H_i point defect near the interface of a-HfO2 on a-In2O3, 2.1 Å into the amorphous In2O3 from interface 2, bonded to 1 O at charge +1, bonded to 1 In at charge -1 by DFT-HSE06 (remark: one site in one model; shallow levels aren't counted) → stable charge state across the a-In2O3 band gap 1 e